DFT results

Compound	Case	Theory	Remark	Shortest edge length of the pseudo-cubic unit cell [Å]	Intermediate axis length of the pseudocubic unit cell [Å]	Pseudocubic long-axis length [Å]
monoclinic (P21/c) ZrO2 with Sr on 6.25% of the cation sites and compensating vacancies on 3.12% of the O sites	clamped to the polar phase's (001) plane at 0% biaxial strain, in its own lowest orientation, one quasi-random Zr30Sr2O62 cell	DFT-r2SCAN	not checked against measurements	5.079	5.310	5.346
antipolar orthorhombic (Pbca) Hf0.5Zr0.5O2 with Gd on 6.25% of the cation sites and compensating vacancies on 1.56% of the O sites	clamped to the polar phase's (111) plane at -2% biaxial strain, in its own lowest orientation, one quasi-random Hf15Zr15Gd2O63 cell	DFT-PBEsol	not checked against measurements	4.992	5.054	5.212
monoclinic P21/c Hf0.5Zr0.5O2 with 3.12% Ca substitution on the cation sublattice and, on the O sublattice, 1.56% charge-compensating plus 1.56% uncompensated vacancies	fully relaxed, single Zr16Hf15CaO62 SQS	DFT (LDA)	not checked against measurements	5.075	5.161	5.236
monoclinic (P21/c) ZrO2 with Al on 6.25% of the cation sites, Si on 3.12% of the cation sites and compensating vacancies on 1.56% of the O sites	stress-free, one quasi-random Zr29Al2SiO63 cell	DFT (LDA)	not checked against measurements	5.076	5.091	5.283
monoclinic P21/c phase of Hf0.5Zr0.5O2 with 1.56% uncompensated vacancies on the O sublattice	0% biaxial strain relative to the polar phase's (111) plane, lowest-energy orientation for this phase, one Hf16Zr16O63 SQS cell	DFT-PBEsol	not checked against measurements; the monoclinic phase is strongly distorted	5.068	5.177	5.387
vacancy-compensated Sc-doped ZrO2 in the antipolar Pbca structure, 6.25% Sc on cation sites, 1.56% V_O on O sites	0% biaxial strain relative to the polar phase's (001) plane, lowest-energy orientation for this phase, one Zr30Sc2O63 SQS cell	r²SCAN+rVV10	not checked against measurements	5.041	5.060	5.260
antipolar orthorhombic (Pbca) HfO2 with Ce on 12.5% of the cation sites, with the dopants filling adjacent cation planes in turn, normal to the polar phase's a axis	Hf28Ce4O64 supercell, zero stress	DFT-PBEsol	-	5.048	5.091	5.261
Y-doped polar orthorhombic Hf0.5Zr0.5O2 (Pca2₁) with Y on 6.25% of cation sites and charge-compensating vacancies on 1.56% of O sites	+1% biaxial strain relative to the polar phase's (001) plane, lowest-energy orientation for this phase, one Hf15Zr15Y2O63 SQS cell	r²SCAN+rVV10	not checked against measurements	5.031	5.105	5.315
tetragonal Hf0.5Zr0.5O2:Ge (P42/nmc, Ge at 6.25% of cations)	-3% biaxial strain relative to the polar phase's (111) plane, lowest-energy orientation for this phase, one Hf15Zr15Ge2O64 SQS cell	DFT (LDA)	not checked against measurements; the tetragonal cell is distorted, and is tetragonal only on average	4.993	5.002	5.166
Pbcn-phase Hf0.5Zr0.5O2 with Sn substituting 37.5% of the cations	fully relaxed, single Sn12Hf10Zr10O64 SQS	DFT-PBEsol	not checked against measurements	4.898	5.202	5.701
antipolar orthorhombic (Pbca) ZrO2 with Ge on 18.8% of the cation sites	stress-free, one quasi-random Zr26Ge6O64 cell	DFT-PBEsol	not checked against measurements	5.005	5.071	5.169
Pbcn-phase HfO2 with Ti substituting 6.25% of the cations	-3% biaxial strain relative to the polar phase's (001) plane, lowest-energy orientation for this phase, one Hf30Ti2O64 SQS cell	r²SCAN+rVV10	not checked against measurements	4.849	5.065	5.770
HfO2 in the tetragonal P42/nmc structure with Ta replacing 6.25% of the cations and N replacing 3.12% of the anions	fully relaxed, single Hf30Ta2O62N2 SQS	DFT-PBEsol	not checked against measurements; the tetragonal cell is distorted, and is tetragonal only on average	5.047	5.078	5.201
tetragonal (P42/nmc) Hf0.5Zr0.5O2 with Y on 3.12% of the cation sites, Sc on 3.12% of the cation sites and compensating vacancies on 1.56% of the O sites	stress-free, one quasi-random Hf15Zr15YScO63 cell	DFT-r2SCAN	not checked against measurements; the tetragonal cell has distorted in this method	5.091	5.113	5.220
P42/nmc tetragonal HfO2, Sm on 12.5% of cation sites, compensating O vacancies on 3.12% of O sites	fully relaxed, single Hf28Sm4O62 SQS	DFT (LDA)	not checked against measurements; the tetragonal cell is distorted, and is tetragonal only on average; nearer to cubic than to tetragonal	5.067	5.081	5.082
antipolar orthorhombic (Pbca) ZrO2 with Gd on 6.25% of the cation sites and compensating vacancies on 1.56% of the O sites	clamped to the polar phase's (111) plane at 0% biaxial strain, in its own lowest orientation, one quasi-random Zr30Gd2O63 cell	DFT-PBEsol	not checked against measurements	5.050	5.107	5.260
tetragonal polymorph of ZrO2 (P42/nmc)	in-plane lattice fixed to the polar phase's (101) plane at +2% biaxial strain, most stable orientation of this phase	r²SCAN+rVV10	not checked against measurements	5.079	5.162	5.231
tetragonal (P42/nmc) ZrO2 doped with Y on 6.25% of the cation sites, with compensating vacancies on 1.56% and uncompensated vacancies on 1.56% of the O sites	fully relaxed, single Zr30Y2O62 SQS	DFT-PBEsol	not checked against measurements	5.080	5.090	5.155
antipolar orthorhombic (Pbca) HfO2 with Lu on 3.12% of the cation sites and Ta on 3.12% of the cation sites	stress-free, one quasi-random Hf30LuTaO64 cell	r²SCAN+rVV10	not checked against measurements	4.993	5.050	5.220
antipolar o-HfO2 (Pbca) doped with 12.5 cat.% V and with N on 6.25% of the anion sites	fully relaxed, single Hf28V4O60N4 SQS	DFT-PBEsol	not checked against measurements	4.951	5.023	5.180
P42/nmc tetragonal ZrO2, Y on 6.25% of cation sites, compensating O vacancies on 1.56% of O sites	+1% biaxial strain relative to the polar phase's (001) plane, lowest-energy orientation for this phase, one Zr30Y2O63 SQS cell	DFT-PBEsol	not checked against measurements	5.058	5.116	5.318
vacancy-compensated Y-doped Hf0.5Zr0.5O2 in the antipolar Pbca structure, 12.5% Y on cation sites, 3.12% V_O on O sites	fully relaxed, single Hf14Zr14Y4O62 SQS	DFT-PBEsol	-	5.056	5.118	5.248
Ta-doped m-ZrO2 (space group P21/c), 12.5% Ta and 3.12% charge-compensating vacancies on the cation sites	fully relaxed, single Zr27Ta4O64 SQS	DFT (LDA)	not checked against measurements	5.064	5.165	5.213
Pbca ZrO2 doped with 6.25% Si on the cation sublattice plus 1.56% uncompensated vacancies on the O sublattice	fully relaxed, single Zr30Si2O63 SQS	DFT (LDA)	not checked against measurements	4.977	5.035	5.186
antipolar orthorhombic Pbca HfO2	in-plane lattice fixed to the polar phase's (101) plane at +1% biaxial strain, most stable orientation of this phase	DFT (LDA)	not checked against measurements	4.971	5.027	5.197
vacancy-compensated Al-doped Hf0.5Zr0.5O2 in the antipolar Pbca structure, 6.25% Al on cation sites, 1.56% V_O on O sites	+3% biaxial strain relative to the polar phase's (001) plane, lowest-energy orientation for this phase, one Hf15Zr15Al2O63 SQS cell	DFT-r2SCAN	not checked against measurements	4.891	5.181	5.418
antipolar orthorhombic (Pbca) ZrO2 with Ca on 3.12% of the cation sites and compensating vacancies on 1.56% of the O sites	clamped to the polar phase's (001) plane at +1% biaxial strain, in its own lowest orientation, one quasi-random Zr31CaO63 cell	DFT (LDA)	not checked against measurements	4.958	5.070	5.266
Hf0.5Zr0.5O2 in the monoclinic P21/c phase with cation-site fractions of 12.5% Y and 6.25% Ce and a compensating O-site vacancy fraction of 3.12%	fully relaxed, single Hf13Zr13Y4Ce2O62 SQS	DFT-r2SCAN	the monoclinic phase is strongly distorted	5.213	5.221	5.380
P21/c monoclinic phase of HfO2 with Ca dopants at 3.12% of cation sites and charge-neutralizing O vacancies at 1.56% of sites	-2% biaxial strain relative to the polar phase's (001) plane, lowest-energy orientation for this phase, one Hf31CaO63 SQS cell	DFT-PBEsol	not checked against measurements	4.921	5.128	5.358
ZrO2 in the monoclinic P21/c phase with cation-site fractions of 6.25% Y and 3.12% Ti and a compensating O-site vacancy fraction of 1.56%	fully relaxed, single Zr29Y2TiO63 SQS	DFT (LDA)	not checked against measurements	5.111	5.179	5.247
antipolar orthorhombic (Pbca) HfO2 with Mg on 3.12% of the cation sites and compensating vacancies on 1.56% of the O sites	stress-free, one quasi-random Hf31MgO63 cell	DFT (LDA)	not checked against measurements	4.947	5.013	5.169
non-polar orthorhombic (Pbcn) HfO2 with Al on 12.5% of the cation sites and compensating vacancies on 3.12% of the O sites, with the dopants filling adjacent cation planes in turn, normal to the polar phase's a axis	stress-free, Hf28Al4O62 cell	DFT-r2SCAN	not checked against measurements	4.869	5.174	5.654